Simulation summary

formula	space group	system	measured	theory	remark	result
CdBe5S5Se	P3m1	-	-	HSEsol	-	calculated Eg^dir 2.850 eV; harmonic mean of the directional hole effective masses 0.638 m0
SnPbScI7	Cm	-	-	rev-vdW-DF2	-	calculated Eg^dir 1.473 eV
AgAuCl4 (silver tetrachloroaurate)	C2/c	(001)-plane biaxial strain: +2%, cell clamped out of plane	-	rVV10	-	calculated Eg^dir 0.509 eV
PbNb2O6 (lead metaniobate)	C2/m	-	-	DFT-r2SCAN	-	calculated Eg^dir 3.174 eV
wurtzite MgTe	P63mc	+1.5% biaxial strain in the (0001) plane	unstrained MgTe (β, wurtzite, P63mc): band gap = 3.49 eV (direct)	DFT-HSE06	-	calculated Eg^dir 3.121 eV; strain energy 2.988 meV per atom; ⟨σ∥⟩ (tension positive) 0.954 GPa
Al2S2ClBr	Cm	+1.2% (010) biaxial strain	-	r2SCAN+D3(BJ)	-	calculated Eg^dir 3.853 eV
In2Al5P4As3	R3m	-	-	AM05	-	calculated Eg^dir 1.142 eV
RbY2CsS4	P-6m2	-	-	DD-r2SCANH	-	calculated Eg^dir 4.718 eV
InAl5As4Bi2	P3m1	constrained to the InAl5As4Sb2 lattice	-	mTASK	doubtful: the gap is so narrow that the bands may be crossed or inverted	calculated Eg^dir 0.019 eV
MgCdTeS	Pm	shear strain of +5.4% between the [001] and [010] directions	-	B1WC	-	calculated Eg^dir 1.966 eV; strain energy 3.110 meV per atom; shear stress τ 0.653 GPa
CdHgSSe	R3m	-	-	r2SCANh	-	calculated Eg^dir 0.616 eV
BiScO3 (bismuth scandate)	R-3	-	-	DD-r2SCANH	-	calculated Eg^dir 3.877 eV